## Cd₂TiO₄ (space group #227)
a fit to the RPA's screening (on r²SCAN's bands) results
inverse range of the screening: 1.41 Å⁻¹

## beta-CdP₂, interstitial calcium (Caᵢ)
the study of a defect (r²SCAN, against HSE06's band edges) results
defect's formation energy in mid-gap, under the growth that favours it: 2.04 eV
interstitial's formation energy in mid-gap, from its element: -0.60 eV